Calculated properties

- bare Al(111) surface, ordered monolayer of the carboxylic acid C11H5F17O2 (R-COOH → RCOO* + ½ H2, R = 1H,1H,2H,2H-perfluorodecyl): optB88-vdW on rev-vdW-DF2 geometries (remark: this kind of calculation missed its lab check) molecular areal density of lowest energy per molecule (candidates 2.42, 2.9 and 3.63) 2.90 molecules/nm²
- baddeleyite (O₂Zr), Hf(Zr)–v(O) pair, charge +2, on the O site with 3 Zr at 2.05 to 2.16 Å, atom: O with 3 Zr at 2.10 to 2.42 Å and 1 Hf at 2.13 Å, 2.1 Å from the defect: r²SCAN ΔSCF (remark: such values missed their lab check) O 1s binding energy shift with respect to the corresponding site in the pristine bulk 0.81 eV, O 1s BE shift referenced to the mean over O sites in the pristine host 1.04 eV, initial-state component of the oxygen 1s XPS chemical shift, referenced to the same crystallographic site in the defect-free host 0.82 eV, screening contribution to the O 1s binding-energy shift with respect to the corresponding site in the pristine crystal -0.01 eV